Calculated properties

LAK gives SnGeO4 (Cmmm) a formation energy per atom of -1.92 eV/atom. Measurements on ZrO2 (P21/c) find a formation enthalpy of -1080 kJ/mol (monoclinic, 298 K). DFT-r2SCAN gives monoclinic ZrO2 (P21/c) (remark: doubtful: it includes the strain energy of another functional's geometry) a formation energy per atom of -3.74 eV/atom. When NaS (P-62m) is measured, the formation enthalpy is -48.1 kcal/mol (298 K). SevenNet-l3i5 (machine-learned potential) gives NaS (F-43m) a formation energy per atom of -0.21 eV/atom. r2SCAN+rVV10 gives W2S3Se (P3m1) (remark: doubtful: it includes the strain energy of another functional's geometry) a formation energy per atom of -0.87 eV/atom. MS2 gives In2Al2N3P (Pmm2) a formation energy per atom of -0.49 eV/atom. DFT-PBE gives SnGe6Pb (P3m1) a formation energy per atom of 0.13 eV/atom. DFT (LDA) gives TiTaS3Te (P3m1) (remark: doubtful: it includes the strain energy of another functional's geometry) a formation energy per atom of -1.11 eV/atom. DFT-PBEsol predicts that Ta2CN (Cm) has a formation energy per atom of -0.83 eV/atom.